First-principles data

Calculations on Zr5FeSb3 (zirconium iron antimonide) [P6_3/mcm] with r2SCAN yield a Zr–Fe nearest-neighbor distance of 2.69 Å, a first-neighbor distance r(Zr–Zr) of 2.90 Å and a Zr–Sb nearest-neighbor distance of 2.95 Å.

Calculations on intermetallic CeCuIn [P-62m] with r2SCAN yield a Ce 5d contribution to N(E_F) in states per eV per Ce atom of 0.75, a Ce 4f contribution to N(E_F) in states per eV per Ce atom of 0.86, a Cu 3d contribution to N(E_F) in states per eV per Cu atom of 0.064, an In 5s contribution to N(E_F) in states per eV per In atom of 0.018 and an In 5p contribution to N(E_F) in states per eV per In atom of 0.35.

Calculations on Cs2PbNiBr6 (cesium lead nickel bromide) [Fm-3m] with r2SCAN+U+rVV10 yield a Ni–Br nearest-neighbor distance of 2.56 Å, a Pb–Br nearest-neighbor distance of 2.95 Å and a Cs–Br nearest-neighbor distance of 3.90 Å.

With r2SCAN, we obtain for intermetallic Co4Ga [P-1] a Fermi-level density of states of 0.69 per eV per atom.